With ωB97M-V//ωB97X-D3(BJ), we obtain for the reaction ZrOI2(g) + e⁻ → ZrOI⁺(g) + I⁻(g) + e⁻ (remark: not checked against measurements) a 0 K thermochemical threshold energy of 7.72 eV.
With PBE0-D3(BJ)//ωB97X-D3(BJ), we obtain for the gas-phase dissociative ionization e⁻ + AsH2(SMe) → AsH(SMe)⁺ + H + 2 e⁻ (remark: not checked against measurements) a 0 K thermochemical threshold energy of 10.37 eV.
With r²SCAN-D4//ωB97X-D3(BJ), we obtain for the reaction AsH2(SH)(g) + e⁻ → AsH(SH)⁺(g) + H⁻(g) + e⁻ (remark: not checked against measurements) a 0 K thermochemical threshold energy of 10.25 eV.
Calculations on the gas-phase dissociative electron attachment e⁻ + AlMe2(NEtMe) → AlMe(NEtMe)⁻ + CH3 with PBE0-D3(BJ)//ωB97X-D3(BJ) (remark: not checked against measurements) yield a 0 K thermochemical threshold energy of 2.51 eV.
With PBE0-D3(BJ)//ωB97X-D3(BJ), we obtain for neutral loss of OH on electron ionization of gaseous Cr(OH)2 (products: Cr(OH)⁺ + OH + 2 e⁻) (remark: not checked against measurements) a 0 K thermochemical threshold energy of 11.64 eV.
Calculations on the gas-phase dissociative electron attachment e⁻ + CuCp(PH3) → Cu(PH3) + Cp⁻ with PBE0-D3(BJ)//ωB97X-D3(BJ) (remark: not checked against measurements) yield a 0 K thermochemical threshold energy of 1.75 eV.
With ωB97M-V//ωB97X-D3(BJ), we obtain for the gas-phase dissociative electron attachment e⁻ + Nb(NtBu)(OH)2 → Nb(OH)2 + NtBu⁻ (remark: not checked against measurements) a 0 K thermochemical threshold energy of 4.81 eV.
With B2GP-PLYP-D3(BJ)//ωB97X-D3(BJ), we obtain for the gas-phase dissociative ionization e⁻ + AlMe(tBu) → Al(tBu) + CH3⁺ + 2 e⁻ (remark: not checked against measurements) a 0 K thermochemical threshold energy of 11.64 eV.
Calculations on the gas-phase dissociative ionization e⁻ + Sc(OMe)3 → Sc(OMe)2 + OCH3⁺ (rearranged) + 2 e⁻ with ωB97M-V//ωB97X-D3(BJ) (remark: not checked against measurements) yield a 0 K thermochemical threshold energy of 12.01 eV.
Calculations on dissociative electron ionisation of an isolated TiF3(OH) molecule giving neutral TiF2(OH), F⁺ and 2 outgoing electrons with PBE0-D3(BJ)//ωB97X-D3(BJ) (remark: not checked against measurements) yield a 0 K thermochemical threshold energy of 23.04 eV.
With PBE0-D3(BJ)//ωB97X-D3(BJ), we obtain for the gas-phase dissociative electron attachment e⁻ + (CF3)2CO → CF3CO⁻ + CF3 (parent molecule: hexafluoroacetone) (remark: not checked against measurements) a 0 K thermochemical threshold energy of 1.96 eV.
With r²SCAN-D4//ωB97X-D3(BJ), we obtain for dissociative electron ionisation of an isolated WCl3(OH) molecule giving neutral WCl2(OH), Cl⁺ and 2 outgoing electrons (remark: not checked against measurements) a 0 K thermochemical threshold energy of 16.93 eV.
Calculations on the gas-phase dissociative electron attachment e⁻ + AsOCl2 → AsCl2 + O⁻ with ωB97M-V//ωB97X-D3(BJ) (remark: not checked against measurements) yield a 0 K thermochemical threshold energy of 1.73 eV.
With B2GP-PLYP-D3(BJ)//ωB97X-D3(BJ), we obtain for dissociative electron attachment to gas-phase SBr2 yielding SBr⁻ + Br (remark: not checked against measurements) a 0 K thermochemical threshold energy of -0.46 eV.
Calculations on the gas-phase dissociative ionization e⁻ + SiH2(OiPr) → SiH(OiPr) + H⁺ + 2 e⁻ with PBE0-D3(BJ)//ωB97X-D3(BJ) (remark: not checked against measurements) yield a 0 K thermochemical threshold energy of 16.01 eV.
Calculations on dissociative electron attachment to gas-phase GeClBr2 yielding GeBr2⁻ + Cl with r²SCAN-D4//ωB97X-D3(BJ) (remark: not checked against measurements) yield a 0 K thermochemical threshold energy of 0.52 eV.